First-principles data

the first transition state in the aqueous cleavage of the Ge-H bond of GeH2(GeH3)-H (a cluster model of germanium) by NH2O⁻ (3 further explicit waters, etchant at 1 mol/L, associative path; at this point: Ge-O forms and H transfer) was studied in B3LYP-D4/C-PCM, where its Ge-H bond distance (bond to the leaving group) equals 1.553 Å, its magnitude of the imaginary wavenumber equals 58 cm⁻¹, its germanium–oxygen separation along the forming bond equals 2.095 Å and its angle θ between the incipient bond and the bond to the leaving group (LG) equals 82 °.